Simulation summary

LaAuO2 (R-3m, no. 166), (0001) biaxial strain, ε = +1.5% | BLYP | ΔE vs. the undeformed cell 4.414 meV per atom | average of the two in-plane principal stresses (tension taken as positive) 2.056 GPa
In4PAsSb2 (Pmm2, no. 25), (001) biaxial strain, ε = +0.5% | optPBE-vdW | ΔE vs. the undeformed cell 0.300 meV per atom | average of the two in-plane principal stresses (tension taken as positive) 0.294 GPa
AlBP2 (Pmn21, no. 31), +0.8% uniaxial strain parallel to [001] | MACE-MPA-0 (machine-learned potential) | ΔE vs. the undeformed cell 0.389 meV per atom | stress along the uniaxial loading direction (positive for tension) 0.966 GPa
InGa3As3N (Pm, no. 6), +3.6% uniaxial strain parallel to [001] | r2SCAN+D3(BJ)-ATM | ΔE vs. the undeformed cell 10.41 meV per atom | stress along the uniaxial loading direction (positive for tension) 4.520 GPa
CsKIn2Pb2 (P4mm, no. 99), under +3.38% shear between [100] and [001] | hybrid DFT (HSE06) | ΔE vs. the undeformed cell 0.535 meV per atom | shear stress 0.164 GPa
cadmium carbodiimide (R-3m, no. 166), (0001) biaxial strain, ε = +1% | DFT (r2SCAN) | ΔE vs. the undeformed cell 1.104 meV per atom | average of the two in-plane principal stresses (tension taken as positive) 1.317 GPa
Al2NP (R3m, no. 160), -3.6% biaxial (0001) strain at constant perpendicular cell length | DFT (LDA) | ΔE vs. the undeformed cell 32.32 meV per atom | average of the two in-plane principal stresses (tension taken as positive) -9.746 GPa
Y2O2BrI (P4mm, no. 99), under +6.75% shear between [110] and [001] | MACE-MPA-0+D3(BJ) (machine-learned potential) (remark: doubtful: it relaxed to a cell whose proportions differ from the given one's by over 8%) | ΔE vs. the undeformed cell 9.604 meV per atom | shear stress 2.213 GPa
Hg3SSe2 (P3m1, no. 156), -1.6% uniaxial strain parallel to [11-20] | Stillinger-Weber (force field) | ΔE vs. the undeformed cell 1.259 meV per atom | stress along the uniaxial loading direction (positive for tension) -0.930 GPa
Cu2HgTiSSe3 (Cm), +1.5% shear strain between [001] and [010] | SevenNet-l3i5+D3(BJ) (machine-learned potential) | ΔE vs. the undeformed cell 0.186 meV per atom | shear stress 0.176 GPa
GeSi5 (I-4m2, no. 119), -0.8% uniaxial strain parallel to [001] | Tersoff (force field) | ΔE vs. the undeformed cell 0.385 meV per atom | stress along the uniaxial loading direction (positive for tension) -0.755 GPa
zirconium disulphide (R-3m, no. 166), (0001) biaxial strain, ε = +1% | PET-OMAD-S+D3(BJ) (machine-learned potential) | ΔE vs. the undeformed cell 1.948 meV per atom | average of the two in-plane principal stresses (tension taken as positive) 1.506 GPa